According to HISS, F_O in low-density a-InGaZnO<sub>4</sub> (4.75 g/cm³) (site: O, original first shell: 3 Zn at 1.95/2.00/2.05 Å + 1 In at 2.06 Å) (remark: a learned potential made the glass; not checked against measurements; one site in one model) has a Fermi level, counted upwards from the conduction band minimum, at which the ion takes two electrons and parts into a neutral O vacancy and a distant ion (charge +1) of 0.35 eV.

At the HSE06 level, Co on Si's site in Si2N2O (Cmc21) (net spin 5 μB at charge 0 and 4 μB at charge -1) (remark: such values missed their lab check) shows an energy released on relaxing charge state 0 from the equilibrium geometry of charge state -1 to its own of 0.68 eV, a Huang–Rhys factor S for relaxation in charge state 0 from the geometry of charge state -1 of 10, an effective phonon energy at charge 0, 0/-1 configuration coordinate of 51 meV, an energy released on relaxing charge state -1 from the equilibrium geometry of charge state 0 to its own of 0.69 eV, a Huang–Rhys factor S for relaxation in charge state -1 from the geometry of charge state 0 of 11 and an effective phonon energy at charge -1, 0/-1 configuration coordinate of 52 meV.

At the ωB97X-D3(BJ) level, the oxidative addition of NH<sub>3</sub> to Ir(acac)(CO)<sub>2</sub> to form IrH(acac)(NH<sub>2</sub>)(CO)<sub>2</sub> in the gas phase (acac: acetylacetonate) shows a N–H distance in the product (broken bond) of 2.57 Å, a residual N···H Mayer bond order in the product after cleavage of that bond of 0.00 and a Mayer bond order (MBO) of the newly formed Ir–N bond in the product of 0.85.

At the G0W0 from r2SCAN + r2SCAN relaxation energies level, Ta<sub>i</sub> in rhombohedral perovskite LaAlO<sub>3</sub> (remark: a lower state may be missing; spin-orbit coupling matters here, and is left out; less sure for a partly filled d or f shell; r2SCAN misplaces the host's 4f levels; a charge may not be stable; the host's gap may be too narrow; not converged with the cell's size; not checked against measurements) shows a charge-state transition level (-/0) referenced to the VBM of 5.17 eV.

At the RPBE//r2SCAN+rVV10 level, the reaction Al* + F* + Si(CH3)3(OCH3)(g) → Al(OCH3)* + SiF(CH3)3(g) at a top Al atom (originally bonded to 3 F and 3 O) on fluorinated α-Al2O3(0001), with 10.2 F per nm² (in a rebuilt form of the surface, 1.37 nm² cell) (remark: not checked against measurements; the surface has many rebuilt forms, and lower ones may exist) shows a ligand-uptake reaction energy of -0.77 eV.

At the HSE06-D3(BJ) on r2SCAN+rVV10 geometries level, a bilayer of GaSe-type GaInS2 (S-Ga-In-S from the bottom) on SnSe2 sliding from AbC AbbA to AbC BccB stacking (stacking notation starts at the bottom, capitals mark anions, common in-plane lattice imposed on the layers) (remark: not checked against measurements) shows a change in the electrostatic potential jump, upper minus lower vacuum of -0.7 mV and a half the magnitude of the change in 2D out-of-plane polarization on switching of 0.003 pC/m.

According to PBEsol on r2SCAN+rVV10 geometries, an unsupported 6-cation-layer (100) slab cleaved from ferroelectric o-ZrO<sub>2</sub> (Pca21) (P ∥ c, bare 1×2 slab cell, 1 Y-for-Zr substitution(s) and 1 H interstitial(s) per 51 Å², dopants in the top cation layer) (remark: the same calculation in r2SCAN+rVV10 missed its lab check; the doped film is only metastable; the doped film is only metastable with the dopants in the middle) has a segregation energy ΔE<sub>seg</sub> (zero for Y at the film centre, negative = more stable) of -1.417 eV per Y.

According to r2SCAN on r2SCAN+rVV10 geometries, a surface Si atom (bonded to H and 3 Si; 1.1 Å below the adsorbate-free surface's top heavy atom) beside reacted HBr (split into Br (on Si) and H (on Si)) on (2×2) adatom and rest-atom reconstruction of bare Si(111) (adsorption density 0.65 nm⁻²) (remark: the real surface's full reconstruction is left out; other products may be lower) has a net Bader charge of the silicon atom in the ground state of 0.68 e and a Bader charge on Si in the core-hole state, including the charge of the hole of -0.81 e.

At the CCSD(T)//ωB97X-D3(BJ) level, the gas-phase protolysis ScCl3 + PH3 → Sc(PH2)Cl2 + HCl (remark: the same calculation in ωB97M-V missed its lab check on transition metals' reaction enthalpies) shows a heat of reaction ΔH at 298 K of 157.2 kJ mol⁻¹.

According to PBEsol ΔSCF on HSE06 geometries, an O atom (bonded to 1 H at 0.97 Å, 1 Ga at 1.99 Å, 1 Zn at 2.17 Å and 1 In at 2.20 Å; bonded to the added H; 3.2 Å into the amorphous InGaZnO4 from the interface) at Cu on Ga's site with added H (charge 0; spin moment 1 μB; 3.6 Å into the amorphous InGaZnO4 from the interface) in a stack of bilayer model 2 of a-SiO<sub>2</sub> on top of a-InGaZnO<sub>4</sub> (remark: atoms' shifts narrowly missed their lab check; one small model of the interface; a lower structure may be missing) has an initial-state contribution to the O 1s core-level shift relative to the mean line position inside defect-free amorphous InGaZnO<sub>4</sub> of 0.95 eV and a core-hole relaxation contribution to the O 1s chemical shift vs. the defect-free a-InGaZnO<sub>4</sub> interior average of 0.65 eV.

At the binary-encounter-Bethe (BEB) theory on Hartree-Fock orbitals with an ωB97M-V threshold level, gaseous InOF (name: fluorooxoindium) (remark: this method missed its lab check) shows a total electron ionization (EI) cross-section maximum of 6.78 Å².

According to HSE06, C on Si's site near the interface of nitrided SiO2 on the polar faces of 4H-SiC (0.9 Å into the amorphous SiO2 from interface 2, the C face, (000-1), of 4H-SiC against nitrided SiO2, at a site bonded to 1 C + 3 O) (remark: one site in one model; one charge is only metastable; includes a wider rearrangement of the stack; not converged with the cell's size; this method missed its lab check; includes rebonding) has a ΔQ (+2/0) of 16.4 amu^½ Å.

According to DD-r2SCAN, Tc<sub>Zr</sub> in monoclinic ZrO<sub>2</sub> (N↑ − N↓ equivalent to 2 μB at q = +1 and 3 μB at q = 0) (remark: the host also self-traps holes; from an extrapolated curve; such barriers missed their lab check, and real ones can be far lower) has a classical barrier to hole trapping by the defect in charge state 0, from configuration-coordinate curves of 0.21 eV.

At the ωB97X-D3(BJ) level, RuOF4 + HBr → RuOBrF3 + HF (gas-phase protonolysis) shows a r(Ru–Br) for the bond formed in the first product of 2.34 Å, a Mayer bond order (MBO) of the newly formed Ru–Br bond in the first product of 1.09, a q<sub>Hirshfeld</sub>(Ru) in product 1 of 0.88 e, a H-F bond length in the second product (bond formed by the reaction) of 0.93 Å and a Mayer bond index for the H-F bond formed in the second product of 0.97.

According to RPBE ΔSCF on r2SCAN+rVV10 geometries, a C atom (bonded to 3 H and Hf, and to 3 Mo of the surface) of intact adsorbed Hf(MeCp)2Me(OMe) on adsorbate-free Mo(110) (adsorption density 0.65 nm⁻²) (remark: not checked against measurements; partly dissociated, with a bond stretched by over 18%; at best metastable, as a reacted form is lower) has a core-level C 1s binding-energy shift (relative to C bonded to 3 H and Hf in gaseous Hf(MeCp)2Me(OMe), after adding the adsorbate-free surface's work function) of 1.23 eV.

According to PBEsol on HSE06 geometries, Fe<sub>Hf</sub> in HfSiO<sub>4</sub> (I4<sub>1</sub>/amd, #141) (charge +1, spin 7/2, about C1 symmetry, nucleus: Si with 4 O at 1.60 to 1.66 Å, 3.32 Å from the atom with the most spin) (remark: not a gapped ground state in this method; the isotropic part lacks core polarization) has an isotropic ²⁹Si hyperfine parameter A<sub>iso</sub> of 4.30 MHz and a ²⁹Si dipolar hyperfine coupling T (A∥ = a<sub>iso</sub> + 2T) of -0.31 MHz.

According to r2SCAN+rVV10, the reaction SiCl4(g) → SiCl3* + Cl* (dissociative adsorption) at the two atoms of one dimer (bare Si and bare Si) on otherwise H-covered 3C-SiC(001)-2×1 (1.52 nm² cell) has a ZPE correction to the activation barrier, relative to the adsorbed state of 0.00 eV, a ZPE(TS) − ZPE(separated reactants) of 0.02 eV, a ZPE contribution to the adsorption energy of the precursor state before reaction of 0.02 eV and a difference in zero-point energy between the product and the separated reactants (product minus reactants) of 0.06 eV.

At the PBEsol level, an added S atom in NiSi (Pnma, #62) (in a Ni site, the original Ni pushed off it) (remark: not checked against measurements; a host atom left its site as it relaxed) shows a relative formation energy of S (most stable site = 0) under extreme Ni-rich conditions, at which a native defect forms at no energy cost of 3.40 eV, a relative formation energy of S (most stable site = 0) under extreme Si-rich conditions, at which a native defect forms at no energy cost of 1.84 eV and a formation energy above that of the most favorable S site, for chemical potentials at the middle of their allowed range of 2.36 eV.

At the r2SCAN on PBEsol geometries level, antisite disorder in Al3Ti (I4/mmm) (D022 structure, long-range order parameter 0.00, where 1 is ordered and 0 random, begun with parallel moments) (remark: a cell changed shape, which a film might not allow; this functional tends to overestimate metals' moments; relaxed without spin) shows an electronic density of states at the Fermi energy, N(E<sub>F</sub>) of 0.57 states/(eV atom) and a total energy per atom referenced to the perfect lattice of 0.228 eV per atom.

According to HSE06 ΔSCF on r2SCAN+rVV10 geometries, a Cl atom (bonded to O of the surface) of reacted Cl2 (split into Cl (on O) and Cl (on Ga)) on bare β-Ga<sub>2</sub>O<sub>3</sub> (010) surface (adsorption density 0.73 nm⁻²) (remark: its lab check passed, but had no case like this; the surface is metastable, as it has a lower form; other products may be lower; less sure, as electrons probably drifted into a level that the hole pulls down) has a Cl 2p3/2 core-level binding energy (CLBE, from the surface's pre-adsorption vacuum level, aligned to one measured peak) of 207.50 eV.

According to rev-vdW-DF2, CO adsorbed on Ru/Si-terminated CsCl-type RuSi(110) precovered with 8.2 SiCl per nm² (supercell area of 0.97 nm²) (remark: this method missed its lab check on clean surfaces; the layer rearranges into a lower form than its reference; the search may have missed a lower arrangement of the layer; the layer is metastable) has an adsorption energy E<sub>ads</sub> (negative = bound) of -0.88 eV and a shift in adsorption energy vs. the clean surface (positive if weaker) of 0.89 eV.

At the r2SCAN+rVV10 level, Ti<sub>i</sub> in α-MoTe<sub>2</sub> (remark: the spin is unsure; a lower state may be missing) shows a number of unpaired spins in charge state +2 of 2, a number of unpaired spins in charge state 0 of 0.0, a number of unpaired spins in charge state -1 of 1, a number of unpaired spins in charge state -2 of 0.0, an on-site magnetic moment of Ti in the +2 charge state, integrated over the PAW sphere of 1.50 μB and an on-site magnetic moment of Ti in the -1 charge state, integrated over the PAW sphere of 0.14 μB.

According to RPBE//r2SCAN+rVV10, the reaction Si4H10(g) → Si2H5* + Si2H5* (dissociative adsorption; Si2H5 goes to the Ge rest atom and Si2H5 to the Ge adatom) at an adatom and the nearest rest atom (bare Ge and bare Ge) on clean Ge(111)-2×2 with adatoms (1.66 nm² cell) (remark: not checked against measurements) has a ΔE<sub>ads</sub> before reaction (negative if bound) of 0.35 eV and a reaction energy relative to the separated reactants of -0.34 eV.

At the ωB97M-V/SMD//B3LYP-D4 level, Si-O bond breaking in the organosilicate low-k cluster Si(CH<sub>3</sub>)<sub>2</sub>(OH)-OSi(OH)<sub>3</sub> by HO<sub>2</sub>⁻ in aqueous solution, the O-O bond of HO<sub>2</sub>⁻ staying intact (3 additional explicit water molecules, 1 M etchant, associative mechanism) (remark: this method missed its lab check) shows a ΔE<sub>elec</sub> of the reactant complex vs. separated reactants of -94.8 kJ mol⁻¹, an E<sub>el</sub>(TS1) − E<sub>el</sub>(separated reactants) for Si–O bond formation with H transfer of -32.5 kJ mol⁻¹, a ΔE<sub>elec</sub> of the intermediate (adduct) vs. separated reactants of -55.1 kJ mol⁻¹, an electronic energy of TS2 (Si-O bond cleavage) relative to the separated reactants of -24.4 kJ mol⁻¹ and an E<sub>el</sub>(product complex) − E<sub>el</sub>(separated reactants) of -65.1 kJ mol⁻¹.

At the PBEsol on r2SCAN geometries level, Ag solute in NbAl<sub>3</sub> (I4/mmm, #139) (Δμ<sub>i</sub> ≤ 0 and vacancy E<sub>f</sub> ≥ 0 as the only bounds on the rich limits, no limits from other compounds) (remark: the same calculation in r2SCAN missed its lab check) shows an equilibrium activation energy for diffusion by the Al vacancy mechanism, relative to its most stable site (Nb-rich limit) of 3.37 eV and an equilibrium activation energy for diffusion by the Al vacancy mechanism, relative to its most stable site (Al-rich limit) of 4.18 eV.

At the harmonic transition-state theory on rev-vdW-DF2 level, CHCHCHC(ads) → CCHCHC(ads) + H(ads) on tetragonal MoSi<sub>2</sub>(110) (Mo/Si termination) (remark: this method missed its lab check on barriers) shows a base-10 logarithm of the forward reaction rate constant in s⁻¹ at 200 °C of 6.3, a base-10 logarithm of the forward reaction rate constant in s⁻¹ at 300 °C of 7.5, a base-10 logarithm of the forward reaction rate constant in s⁻¹ at 400 °C of 8.3 and a log10 of the reverse rate constant in s⁻¹ at 300 °C, per site at unit coverages of 6.2.

According to PBEsol on r2SCAN geometries, interstitial B in amorphous Ru<sub>46</sub>W<sub>28</sub>N<sub>26</sub> (optimized from starting points in the largest free-volume pockets, avg. over sites) (remark: the same calculation in r2SCAN missed its lab check; a learned potential made the glass; single hops understate the barrier to diffusion) has a lowest barrier for a single hop of 1.22 eV and a saddle-point energy of the lowest-barrier hop relative to bulk B of 0.46 eV.

According to r2SCAN with semicore states, an O atom (bonded to 1 In and 2 Ga at 1.87 to 2.11 Å) in In-Ga-O in the amorphous phase (In:Ga at. ratio 1:2) (defect-free, melt-quenched sample 7) (remark: such values missed their lab check; a learned potential made the glass) has a NQCC C_Q for ¹⁷O of 5.18 MHz.

At the harmonic transition-state theory on RPBE//rev-vdW-DF2 level, the Langmuir–Hinshelwood step cyclo[C(CH<sub>3</sub>)CH(O)CHCHCH](a) + O(a) → cyclo[C(CH<sub>3</sub>)CH(O)CHCCH](a) + OH(a) over Ir(100) (remark: the barrier may be too low, as DFT didn't follow the whole path) shows a log10 of the forward rate coefficient in s⁻¹ per surface site at 200 °C, for unit coverages of the reactants of 1.1, a log10 of the forward rate coefficient in s⁻¹ per surface site at 300 °C, for unit coverages of the reactants of 3.1, a log10 of the forward rate coefficient in s⁻¹ per surface site at 400 °C, for unit coverages of the reactants of 4.6 and a log10 of the reverse rate constant in s⁻¹ at 300 °C, per site at unit coverages of 5.2.

According to r2SCAN, Ru-for-Si substitution at the (101) twin interface in TiSi<sub>2</sub> with the C54 structure (on the Si site 2.0 Å from the boundary plane, 1 solute atom per 0.80 nm², a < b < c setting) (remark: not checked against measurements) has a ΔE<sub>seg</sub> from a substitutional site in bulk TiSi<sub>2</sub> (negative = attractive) of -0.73 eV.

At the rev-vdW-DF2 level, SiH<sub>3</sub>OCH<sub>3</sub> adsorbed on Si-terminated ZrSi<sub>2</sub>(021) (axes c < a < b) (remark: this method missed its lab check) shows an adsorption energy E<sub>ads</sub> (negative = bound) of -0.90 eV and a ΔE<sub>f</sub> [CH<sub>4</sub>(g)/H<sub>2</sub>O(g)/SiH<sub>4</sub>(g)/H<sub>2</sub>(g) reference] of -0.42 eV.

According to ωB97M-V//ωB97X-D3(BJ), the gas-phase reaction Ga(C<sub>2</sub>H<sub>5</sub>)<sub>2</sub>(OH) + H<sub>2</sub>O → Ga(C<sub>2</sub>H<sub>5</sub>)(OH)<sub>2</sub> + C<sub>2</sub>H<sub>6</sub> has a heat of reaction ΔH at 298 K of -81.6 kJ mol⁻¹, a reaction Gibbs free energy (T = 100 °C, p = 1 bar) of -81.4 kJ mol⁻¹, a reaction Gibbs free energy (T = 200 °C, p = 1 bar) of -81.7 kJ mol⁻¹, a reaction Gibbs free energy (T = 300 °C, p = 1 bar) of -82.0 kJ mol⁻¹ and a reaction Gibbs free energy (T = 400 °C, p = 1 bar) of -82.3 kJ mol⁻¹.